Calculations on a 2D form of WMo₃O₁₂ (uniaxial strain of +2% in the sheet plane, transverse to the shortest primitive vector) with DFT-r2SCAN yield an in-plane transverse strain of -0.178 %.
With DFT-PBE, we obtain for a 2D form of HgZnCl₄ (uniaxial strain of +0.75% in the sheet plane, transverse to the shortest primitive vector) an in-plane transverse strain of -1.085 %.
Calculations on a 2D form of WMoReS₆ (uniaxial strain of +1.2% in the sheet plane, transverse to the shortest primitive vector) with DFT-r2SCAN yield an in-plane transverse strain of -0.365 %.
Calculations on a 2D form of SnPt₂SSe₅ (uniaxial strain of +0.5% in the sheet plane, transverse to the shortest primitive vector) with DFT-PBE yield an in-plane transverse strain of -0.103 %.
Calculations on a 2D form of In₄Te₂SeS (uniaxial strain of +1.5% parallel to the shortest primitive vector) with DFT-PBE yield an in-plane transverse strain of -0.382 %.
Calculations on a sheet of CrSBr (+1.2% uniaxial strain in its plane, at right angles to a shortest lattice vector) with DFT-r2SCAN yield an in-plane transverse strain of -0.150 %.
Calculations on a 2D form of WMoSe₄ (uniaxial strain of +2.25% parallel to the shortest primitive vector) with DFT-PBEsol yield an in-plane transverse strain of -0.448 %.
Calculations on a sheet of Sn2ZrPtS4Se4 (+1.5% uniaxial strain in its plane, at right angles to a shortest lattice vector) with DFT-r2SCAN yield an in-plane transverse strain of -0.418 %.